Calculated properties

Formula	System	Method	Remark	Result
SiO2/Si3N4 interface	N atom (bonded to 3 Si at 1.71 to 1.76 Å; 6.6 Å from the defect's centre; 2.9 Å into the amorphous Si3N4 from the interface) at interstitial O (charge -2; 0.8 Å into the amorphous SiO2 from the interface) in a stack	PBEsol ΔSCF on HSE06 geometries	atoms' shifts narrowly missed their lab check; one small model of the interface; atoms move off their sites; not converged with the cell's size	ΔBE(N 1s) vs. the interior mean of defect-free amorphous Si3N4 -0.77 eV; initial-state contribution to the N 1s core-level shift relative to the mean line position inside defect-free amorphous Si3N4 -0.96 eV
hydroxylated hexagonal La2O3(0001) with a surface OH concentration of 10.0 × 10¹⁴ cm⁻²	N atom (in C12H29N3Ta; bonded to C and Ta; accepting an H bond from O) of the adsorbed product of the step O-H* + Ta(NtBu)(NEt2)3 → O-Ta(NtBu)(NEt2)2* + HNEt2, surface coverage 0.83 nm⁻²	PBEsol ΔSCF on r2SCAN+rVV10 geometries	not checked against measurements; one of several forms of this termination; the surface is metastable, as it has a lower form; the product may have lower forms; a little less sure, as it converged slowly	core-level N 1s binding-energy shift (relative to N bonded to C and Ta in gaseous Ta(NtBu)(NEt2)3) -1.88 eV
hydroxylated (111) surface of bixbyite-type In2O3 with a bridging OH coverage of 3.4 nm⁻²	N atom (in C9H17N2Zr; bonded to 2 C and Zr, and to In of the surface) of the adsorbed product of the step O-H* + ZrCp(NMe2)3 → O-Zr(C5H5)(NMe2)2* + HNMe2, surface coverage 0.56 nm⁻²	HSE06 ΔSCF on r2SCAN+rVV10 geometries	not checked against measurements; the product may have lower forms	ΔEB(N 1s) referenced to the mean of 3 N atoms bonded to 2 C and Zr in gas-phase CpZr(NMe2)3 0.00 eV
wurtzite AlN	(Zr_Al–Ti_Al) defect complex, charge -2, atom: N with 2 Al at 1.78 Å, 1 Zr at 2.09 Å and 1 Ti at 2.10 Å, 2.1 Å from the defect	r2SCAN ΔSCF	such values missed their lab check	binding-energy shift of the N 1s photoemission peak from its position in the defect-free material -2.34 eV; initial-state component of the nitrogen 1s XPS chemical shift, referenced to the defect-free host -1.93 eV; ΔEB(N 1s) due to final-state effects (vs. the pristine host) -0.41 eV
β-Si3N4(0001) termination carrying 6.0 NH2 + 6.0 NH per nm²	N atom (in C8H24N4Ta; bonded to 2 C and Ta; accepting an H bond from N; one of 4 alike) of the adsorbed product of the step N-H* + Ta(NMe2)5 → N-Ta(NMe2)4* + HNMe2, surface coverage 0.67 nm⁻²	HSE06 ΔSCF on r2SCAN+rVV10 geometries	not checked against measurements; the product may have lower forms	N 1s BE shift, ref. N bonded to 2 C and Ta in gaseous Ta(NMe2)5, averaged over 5 such atoms -1.26 eV
uncovered (100) face of copper	N atom (in C6H18N3Ti; bonded to 2 C and Ti, and to Cu of the surface) of the adsorbed product of the step Ti(NMe2)4 → Ti(NMe2)3* + NMe2*, surface coverage 0.99 nm⁻²	PBEsol ΔSCF on r2SCAN+rVV10 geometries	not checked against measurements; the product may have lower forms	N 1s BE shift vs. N bonded to 2 C and Ti in Ti(NMe2)4(g) (adsorbate-free surface WF added) 0.32 eV
hydroxylated anatase TiO2(001) surface (4.7 terminal OH/nm²)	N atom (in C4H13N2Si; bonded to 2 C and Si; accepting an H bond from O) of the adsorbed product of the step O-H* + SiH(NMe2)3 → O-SiH(NMe2)2* + HNMe2, surface coverage 0.78 nm⁻²	HSE06 ΔSCF on r2SCAN+rVV10 geometries	not checked against measurements; the real surface's full reconstruction is left out; the product may have lower forms	N 1s binding energy shift with respect to N bound to 2 C and one Si in gaseous tris(dimethylamino)silane 0.62 eV
F-terminated m-HfO2(-111) (18.3 F nm⁻²)	N atom (bonded to 2 C and Zr, and to Hf of the surface; one of 2 alike) of intact adsorbed Zr(NMe2)4, surface coverage 0.76 nm⁻²	r2SCAN ΔSCF on r2SCAN+rVV10 geometries	not checked against measurements; the surface is metastable, as it has a lower form; a bond of the surface opens	N 1s CLS (reference: N coordinated to 2 C and 1 Zr in a free Zr(NMe2)4 molecule) 2.02 eV; N 1s core-level shift in the initial-state approximation, referenced to N with 2 C and one Zr as bonded neighbors in gaseous Zr[N(CH3)2]4 3.11 eV; final-state (screening) part of the N 1s shift relative to N bonded to 2 C and Zr in gaseous Zr(NMe2)4 -1.09 eV